{"formula": "MnBa2Ge2O7", "sg": "P-421m", "xc": "r2SCAN+U shifted to the HSE06 gap", "refractive index at long wavelengths": 1.75, "electronic permittivity": 3.05, "refractive index at 589 nm": 1.77, "birefringence at long wavelengths": 0.022, "birefringence at 589 nm": 0.022, "Abbe number": 42}
{"formula": "InNaGeS4", "sg": "Cmcm", "xc": "r2SCAN+rVV10 shifted to the HSE06 gap", "refractive index at long wavelengths": 2.21, "electronic permittivity": 4.88, "refractive index at 589 nm": 2.31, "birefringence at long wavelengths": 0.173, "birefringence at 589 nm": 0.187, "onset of direct absorption at 1 per μm [eV]": 2.86}
{"formula": "Pd4Zr2HfSb4", "sg": "I-42m", "xc": "r2SCAN shifted to the HSE06 gap", "refractive index at long wavelengths": 4.04, "electronic permittivity": 16.3, "refractive index at 589 nm": 5.46, "birefringence at long wavelengths": 0.010, "birefringence at 589 nm": 0.534, "onset of direct absorption at 1 per μm [eV]": 1.50}
{"formula": "La2CN3I", "sg": "Cmmm", "xc": "r2SCAN shifted to the HSE06 gap", "refractive index at long wavelengths": 2.28, "electronic permittivity": 5.18, "refractive index at 589 nm": 2.37, "birefringence at long wavelengths": 0.136, "birefringence at 589 nm": 0.141, "onset of direct absorption at 1 per μm [eV]": 3.26}